{"formula": "F in an interstitial site at the (10-12) twin boundary of WC-structured TaN", "case": "ground-state solute position, one solute per 0.69 nm² of boundary", "xc": "DFT (r2SCAN)", "smallest F-Ta spacing around the F solute [Å]": 2.05, "smallest F-N spacing around the F solute [Å]": 2.39, "Q_Bader(F solute) [e]": -0.83, "Voronoi volume of the F solute [Å3]": 12.0}